First-principles data

ordered In$_{0.25}$Ga$_{0.75}$Se, silicon-on-gallium substitution (Si$_\text{Ga}$) (site 1 of 3) in a sheet, 5.56% Si
functional: r2SCAN meta-GGA
remark: doubtful
electron work function: 3.79 eV

Ta2C [P-31m], (10-10) surface, 7.8 Å film
functional: r2SCAN meta-GGA
electron work function: 3.47 eV

CrNb$_4$N$_5$(100) surface [I4/m], 10.3 Å film
functional: r2SCAN meta-GGA
electron work function: 3.06 eV

Sn$_3$TiSr(11$\bar{2}$0) surface [P6$_3$/mmc], 6.9 Å film
functional: GGA-PBEsol
electron work function: 4.23 eV

CoTa(010) surface [Cmcm], 4.1 Å film
functional: HISS
electron work function: 3.70 eV

Pt$_2$TaSi$_3$(010) surface [Pmc2$_1$], 9.3 Å film
functional: HSE06 hybrid DFT
electron work function: 4.15 eV

Cu$_9$Ag(110) surface [Pmmm], 6.3 Å film
functional: WC
electron work function: 4.75 eV

Zn$_2$Pd$_8$Sb(110) surface [C2/m], 11.6 Å film
functional: vdW-DF-cx
electron work function: 4.55 eV